DFT results

HfZrTi2O8 (Cmm2), -0.5% [100] uniaxial strain by r2SCAN meta-GGA -> maximum first-shell Zr–neighbour separation r_max 2.095 Å, average strain perpendicular to the loading direction 0.065 %
HfZrO4 (HZO) (Pc), +0.8% (001) biaxial strain by r2SCAN meta-GGA -> maximum first-shell Zr–neighbour separation r_max 2.270 Å, strain along the (001) plane normal -0.536 %